Calculations on free carriers (electrons) in β-trilithium tantalate with HSE06+SOC yield a thermopower at 600 K for a doping level of 1e+18 cm⁻³ of -747 μV K⁻¹, a thermopower at 600 K for a doping level of 1e+19 cm⁻³ of -549 μV K⁻¹, a thermopower at 600 K for a doping level of 1e+20 cm⁻³ of -354 μV K⁻¹ and a thermopower at 600 K for a doping level of 1e+21 cm⁻³ of -175 μV K⁻¹.